{"compound": "N(CH3)2_ads → CH3NCH2_ads + H_ads on silicon-terminated NbSi2(10-12)", "method": "r2SCAN+rVV10//rev-vdW-DF2", "remark": "the same calculation in rev-vdW-DF2 missed its lab check", "activation barrier from the adsorbed reactant [eV]": 1.52}
{"compound": "hydrogen at the coincidence interface joining the (111) face of copper to the tantalum-terminated (0001) face of trigonal Ta2N", "system": "most stable interstitial configuration, interfacial area of 0.72 nm² per solute, 13:9 surface-cell matching, rotated 13.9°, strains of -1.2% and -1.2% applied to Ta2N", "method": "r2SCAN meta-GGA", "remark": "not checked against measurements; an idealized interface, with no sites tried inside the Ta2N", "segregation energy from an interstitial site in bulk Cu (negative if bound) [eV]": -0.50}
{"compound": "amorphous InGaZnO4 with a low mass density of 4.75 g cm⁻³", "system": "Zn atom (bonded to 4 O at 1.91 to 2.07 Å), pristine, quenched model 1", "method": "r2SCAN with semicore states", "remark": "such values missed their lab check; a learned potential made the glass", "quadrupole coupling C_Q of ⁶⁷Zn [MHz]": -12.7}
{"compound": "amorphous Ta2O5 surface bearing 4.7 OH groups per nm²", "system": "MoO2Cl2 adsorbed on a full inhibitor layer of acetic acid (bound by AcOH + OH* → C2H3O2* + H2O; 3.9 per nm²), in-plane cell area 1.27 nm²", "method": "HSE06-D3(BJ)//r2SCAN+rVV10", "remark": "not checked against measurements; one patch of a glass that a learned potential made; the slab has a lower form", "molecular adsorption energy (negative if bound) [eV]": -1.42}
{"compound": "atomic carbon occupying a subsurface interstice of aluminum/nickel-terminated NiAl(110)", "system": "1.4 C atoms/nm², lowest-energy site within 2.15 Å below the surface", "method": "RPBE on rescaled rev-vdW-DF2 geometries", "remark": "the same calculation in rev-vdW-DF2 missed its lab check on pure metals", "absorption energy (C taken from gaseous CH4 minus 2 H2, negative if exothermic) [eV]": 3.35, "energy relative to C on the surface [eV]": 0.94}
{"compound": "amorphous In-Ga-Zn oxide (In:Ga:Zn = 10:1:1)", "system": "In atom (bonded to 5 O; to 6 O without the defect; 2.64 Å from the defect) at an O vacancy (charge 0; the missing O was bonded to 3 In; nearest metals In at 1.5 Å, In at 1.9 Å, In at 2.6 Å, In at 3.0 Å and In at 3.5 Å)", "method": "HSE06 on r2SCAN geometries", "remark": "such values missed their lab check, which had only other elements; a learned potential made the glass", "quadrupole coupling C_Q of ¹¹⁵In [MHz]": 265}
{"compound": "decomposition of surface-bound CH2C(O)CHC(CH2)O to surface-bound CH2C(O)CHC(CH)O and hydrogen adatom on Rh(211)", "method": "RPBE//rev-vdW-DF2", "remark": "not checked against measurements", "reaction energy (each species adsorbed separately) [eV]": 0.11}
{"compound": "adsorbed CF3COOH on bare Mo(110)", "system": "adsorbed as the whole molecule, 0.89 per square nanometre", "method": "rev-vdW-DF2", "shortest bond from adsorbate C to surface Mo [Å]": 2.22}
{"compound": "monoclinic HfO2", "space_group": "P2_1/c", "system": "(F_O + F_i) complex, charge -1, spin 1/2, on the O site with 3 Hf at a mean 2.08 Å, about C1 symmetry, nucleus: Hf with 7 O at 2.04 to 2.21 Å, 4.06 Å from the atom with the most spin", "method": "r2SCAN on HSE06 geometries", "net spin on the atom (in its Voronoi cell) [electrons]": 0.021}
{"compound": "the transition state of the gas-phase reaction Hf(CH3)2Cp2 + SiH(OSiH3)3 → HfH(CH3)Cp2 + Si(CH3)(OSiH3)3", "system": "singlet path; second reactant: a molecular model of a hydride; surface modeled: silica", "method": "ωB97X-D3(BJ)", "Si-C distance (forming bond) [Å]": 2.48, "Si-C Mayer bond order (forming bond)": 0.33}
{"compound": "NBN adsorbed on the Ir (111) facet", "method": "RPBE//rev-vdW-DF2", "remark": "the same calculation in rev-vdW-DF2 missed its lab check", "formation energy (against NH3(g), BH3(g) and H2(g)) [eV]": 1.40}
{"compound": "HfAl2O5 glass", "system": "reaction Al-O + H2O → Al-OH + H-O of one molecule with one Al-O bond, local environment of one typical 1.77 Å bond: 4 O around the attacked Al, 2 Al and 1 Hf around the leaving O, whose remaining bonds make 113° and 142° with that bond", "method": "PBE0-D3(BJ) on r2SCAN+rVV10 geometries", "remark": "a learned potential made the glass; the attacked bond doesn't fully break", "computed gap of the cell at Γ (in the product) [eV]": 6.53}
{"compound": "P in place of one Ni atom 1.7 Å below the Ni/Si-terminated NiSi(111) surface", "system": "axes b < a < c, P relaxes off the site", "method": "BEEF-vdW on rescaled rev-vdW-DF2 geometries", "remark": "the same calculation in rev-vdW-DF2 missed its lab check on pure metals; a host atom moved far off its site; metastable, as the impurity lies over 1 eV lower away from the site", "substitution energy (P taken from gaseous PH3 minus 3/2 H2, Ni returned to ferromagnetic solid Ni) [eV]": 1.55, "segregation energy (from the like site 4.0 Å deep, negative if this site is favored) [eV]": -0.83}
{"compound": "Ru3LaB2", "space_group": "P6/mmm", "system": "structure optimized with r2SCAN", "method": "r2SCAN + Boltzmann transport with a constant relaxation time", "remark": "this method missed its lab check on Hall coefficients for a constant mean free path", "ordinary weak-field Hall coefficient at 295 K (negative if electron-like) (field along a) [×10⁻¹⁰ m³/C]": 1.34, "ordinary weak-field Hall coefficient at 295 K (negative if electron-like) (field along c) [×10⁻¹⁰ m³/C]": 0.309, "ordinary weak-field Hall coefficient at 295 K (negative if electron-like) (averaged over directions) [×10⁻¹⁰ m³/C]": 0.997}
{"compound": "dried amorphous SiO2 substrate with exposed, strained silicon sites and 1.4 × 10¹⁴ free OH groups per cm²", "system": "O atom (bonded to C and Si, and to Si of the surface) of intact adsorbed SiMe3(OEt), coverage 0.69 × 10¹⁴ cm⁻²", "method": "r2SCAN ΔSCF on r2SCAN+rVV10 geometries", "remark": "not checked against measurements; one small patch, and a learned potential made the glass; the surface is metastable, as it has a lower form", "core-level O 1s binding-energy shift (relative to O bonded to C and Si in gaseous SiMe3(OEt)) [eV]": 2.25, "initial-state part of the O 1s shift (relative to O bonded to C and Si in gaseous SiMe3(OEt)) [eV]": 3.22, "final-state (screening) part of the O 1s shift (relative to O bonded to C and Si in gaseous SiMe3(OEt)) [eV]": -0.97}
{"compound": "Cu", "space_group": "Fm-3m", "system": "unsupported 3.1-nm-thick nanosheet with (111) faces, made, 15-atomic-layer slab, ordered H adsorption on the top side at a coverage of 9 × 10¹⁴ atoms/cm²", "method": "PBEsol on rescaled r2SCAN geometries", "remark": "this method missed its lab check on elements' work functions", "work function (mean of the top and bottom faces) [eV]": 4.92}
{"compound": "Cu2O(100) with 5.6 bridging OH/nm² (model of native copper oxide)", "system": "reaction O-H* + HfCl4 → O-HfCl3* + HCl at a full inhibitor layer of (dimethylamino)trimethylsilane (bound by SiMe3(NMe2) + H* → SiC3H9* + C2H7N; 2.8 per nm²), less one molecule per cell,, 1.43 nm² periodic slab, gas held at 10 Pa", "method": "transition-state theory on optB88-vdW//r2SCAN+rVV10", "remark": "not checked against measurements; with estimated vibrations", "log10 of the net rate per site in s⁻¹, ignoring competing reactions (150 °C)": 0.0, "log10 of the net rate per site in s⁻¹, ignoring competing reactions (250 °C)": 2.4, "log10 of the net rate per site in s⁻¹, ignoring competing reactions (350 °C)": 3.0}
{"compound": "baddeleyite (ZrO2)", "system": "C_O defect, charge -1, spin 1/2, on the O site with 4 Zr at a mean 2.21 Å, about C1 symmetry, nucleus: Zr with 6 O at 2.10 to 2.25 Å and 1 C at 2.24 Å, 2.24 Å from the atom with the most spin", "method": "DD-PBE0 on HSE06 geometries", "remark": "this charge is never the stable one", "quadrupole coupling eQVzz/h of ⁹¹Zr [MHz]": 32.0, "net spin on the atom (in its Voronoi cell) [electrons]": -0.002}
{"compound": "Si(100)-(2×1) with the dangling bond of each dimer atom saturated by H", "system": "band of the symmetric C-H stretch of CH3 bonded to O (2 modes per cell) at the reacting site after the step Si-H* + Si(nPr)(OMe)3 → Si-Si(nPr)(OMe)2* + MeOH, 1.2 nm² per periodic cell", "method": "r2SCAN+rVV10", "remark": "not checked against measurements; this method's intensities are noisy on Si and Ge, and weak ones by twofold or more; the product may have lower forms", "infrared intensity (per cell, field normal to the surface) [km/mol]": 29}
{"compound": "Co(C2H3O2)(H2O)5+ + C2H3O2- = Co(C2H3O2)2(H2O)4 + H2O (aqueous)", "system": "ligand, in any protonation state: acetate", "method": "ωB97M-V/SMD//B3LYP-D4 with 12 explicit outer waters", "remark": "this method missed its lab check; the method's mean absolute error on like measurements is 1.8 log units", "log10 of the binding constant at 25 °C": 2.1, "standard Gibbs energy of reaction at 25 °C [kJ/mol]": -11.8}
{"compound": "TiCl adsorbed on Al-terminated γ-TiAl(110)", "method": "rev-vdW-DF2", "shortest bond from adsorbate Ti to surface Ti [Å]": 2.62, "shortest bond from adsorbate Ti to surface Al [Å]": 2.78, "Ti-Cl bond length within the adsorbate [Å]": 2.23}
{"compound": "a-Si3N4 with an areal density of 4.3 per nm² for NH2 and 4.3 per nm² for NH", "system": "reaction N-H* + HfCl4 → N-HfCl3* + HCl at a full inhibitor layer of 1,2-ethanedithiol (bound by ethanedithiol + NH2* → C2H5S2* + NH3; 3.4 per nm²), less one molecule per cell,, in-plane cell area 1.16 nm²", "method": "HSE06-D3(BJ)//r2SCAN+rVV10", "remark": "not checked against measurements; a lower path may exist; an unconfirmed saddle; its edge-sharing tetrahedra may be unusually reactive; one patch of a glass that a learned potential made; the reference layer relaxed to a lower form; the slab has a lower form", "transition-state energy (relative to the separated reactants) [eV]": 0.18, "activation barrier (from the adsorbed state) [eV]": 1.73, "shift of the transition-state energy by the inhibitor (inhibited less uninhibited surface, each at its best site) [eV]": 1.68}
{"compound": "reaction in water in which HF and H3O⁺ jointly split the Sn–N bond of a Sn(OH)3-NHSn(OH)3 cluster mimicking an oxidized tin nitride surface", "system": "explicit solvation by 3 extra waters, 1 molar etchant in preassociated form, bond from metal to entering group formed first", "method": "ωB97M-V/SMD//B3LYP-D4", "remark": "this method missed its lab check; the metal has fewer neighbors than in many solids, so may react far more easily than its film; the metal may hold too few waters; ωB97M-V's barriers on metals are below measured ones; forms with a further bridge, which can be much lower, were left out", "Gibbs energy barrier at 25 °C (largest rise from the reactants or any minimum reached first) [kJ/mol]": 81.4, "log10 of the Eyring rate per bond in s⁻¹ (25 °C, 1 mol/L of preassociated etchant)": -1.5}
{"compound": "β-MoSi2", "system": "Al_i defect", "method": "DD-RSH-CAM + a hydrogenic model with r2SCAN's band mass", "remark": "an unsure finite-size correction; a lower state may be missing; the guest may have taken a host atom's site; this method missed its lab check", "transition level above valence band (+1/0) [eV]": 0.36, "transition level below conduction band (+1/0) [eV]": 0.00}
{"compound": "Σ3 (111)[1-10] symmetric tilt grain boundary in bcc Ta", "method": "RPBE", "remark": "not checked against measurements; a lower structure may exist; may depend on the cell's size", "work of separation [J/m²]": 3.91}
{"compound": "the gas-phase dissociative electron attachment e⁻ + AsH2(OH) → AsH(OH) + H⁻", "method": "r2SCAN-D4//ωB97X-D3(BJ)", "remark": "not checked against measurements", "thermochemical threshold energy at 0 K [eV]": 2.15}
{"compound": "clean TiN(100) slab", "system": "surface Ti atom (bonded to 5 N, and to Cl of the adsorbate; 0.1 Å below the adsorbate-free surface's top heavy atom; one of 3 alike) beside intact adsorbed AlCl3, coverage 0.86 × 10¹⁴ cm⁻²", "method": "PBEsol ΔSCF on r2SCAN+rVV10 geometries", "remark": "its lab check passed, but had no case like this", "core-level Ti 2p3/2 binding-energy shift (relative to the substrate's own line) [eV]": 0.04}
{"compound": "cubic In2O3 (space group Ia-3) in which H replaces 2.08% of the O atoms (9.5×10²⁰ cm⁻³)", "system": "non-SOC calculation, ordered array of neutral impurities, host at its undoped r2SCAN lattice constants", "method": "LAK on r2SCAN geometries", "remark": "not checked against measurements", "Fermi level above the conduction band edge (undoped host with as many electrons in jellium) [eV]": 1.174}
{"compound": "anatase-type TiO2 with Ti-site co-doping by 2 Zn and 4 Ta per 12 formula units", "system": "lowest-energy configuration found, zero stress", "method": "DFT-LDA", "remark": "the same calculation in r2SCAN+rVV10 missed its lab check; these methods wrongly put other TiO2 phases below rutile", "energy relative to the rutile phase [meV per formula unit]": 3.5}
{"compound": "gaseous SiMe2(SH)", "system": "name: dimethyl(sulfanyl)silicon", "method": "ωB97X-D3(BJ)", "Si-C distance (center to ligand) [Å]": 1.876, "Si-S distance [Å]": 2.143, "C-Si-C angle [degrees]": 111, "smallest C-Si-S angle [degrees]": 105, "largest C-Si-S angle [degrees]": 111}
{"compound": "NiCp2 adsorbed on bare W(110)", "system": "coverage 0.88 per nm², intact", "method": "rev-vdW-DF2", "remark": "partly dissociated, with a bond stretched by over 18%", "shortest bond from adsorbate Ni to surface W [Å]": 2.40}
{"compound": "electron-impact fragmentation of GeH(SiH3) gas into the cation Ge(SiH3)⁺ and the atomic anion H⁻", "method": "ωB97M-V//ωB97X-D3(BJ)", "remark": "not checked against measurements", "thermochemical threshold energy at 0 K [eV]": 9.55}